Simulation summary

| Formula | Space group | Functional | Result |
|---|---|---|---|
| As₂Cu₃KLi₂ | R-3m | r2SCAN | K 3p PDOS per atom integrated over occupied states 6.0; normalized first moment of the occupied K 3p projected density of states about the VBM -14.67 eV; Cu 3d PDOS per atom integrated over occupied states 9.8; normalized first moment of the occupied Cu 3d projected density of states about the VBM -3.08 eV; As 4s PDOS per atom integrated over occupied states 1.7; normalized first moment of the occupied As 4s projected density of states about the VBM -10.81 eV |
| Cs3GdO3 | C2/m | r2SCAN+rVV10 | EFG V_zz (Gd) 25.9 ×10²¹ V/m²; asymmetry parameter of the electric field gradient at Gd 0.46; size of the Gd NMR quadrupolar coupling C_Q 795 MHz; maximum gadolinium nuclear quadrupole resonance (NQR) frequency 412 MHz |
| Mg₂Y₃ | P4/mmm | r2SCAN | total magnetic moment per atom 0.0 μB per atom |
| InNi₄Se₈ | F-43m | r2SCAN | average atomic basin volume of nickel from Bader analysis 10.9 Å3; average atomic basin volume of indium from Bader analysis 21.0 Å3; average atomic basin volume of selenium from Bader analysis 26.5 Å3 |
| C₁₄H₉IN₂ | P-1 | r2SCAN+rVV10 | C11 13.4 GPa; C12 9.8 GPa; C13 8.7 GPa; C22 21.4 GPa; C23 13.2 GPa; C33 24.0 GPa |
| Al₈LuMn₄ | I4/mmm | r2SCAN | formation energy per atom -0.4 eV/atom |
| NaLaOsO6 | P312 | r2SCAN+SOC | r²SCAN energy gap with spin-orbit interaction 1.28 eV |
| AlCoTi | Pnma | r2SCAN | worst-axis ρ_0λ 28.1 ×10⁻¹⁶ Ω m² |
| InSb3 | Amm2 | r2SCAN+rVV10 | In-5s N(E_F) per eV per In atom 0.073; In-5p N(E_F) per eV per In atom 0.13; Sb-5s N(E_F) per eV per Sb atom 0.030; Sb-5p N(E_F) per eV per Sb atom 0.25 |
| AlMn₃Rh₄ | Pmmm | r2SCAN | shear modulus G 97.5 GPa; E-modulus 249 GPa; ν 0.28; density ρ 9.09 g/cm3; B 185 GPa; universal anisotropy 0.19 |
| Ag2Au2Ga3 | C2/m | r2SCAN | bulk modulus K 84 GPa |
| BiSbTe | Pnma | r2SCAN+rVV10 | Re(ε) at 633 nm 7.4; ε_2 at 633 nm 30 |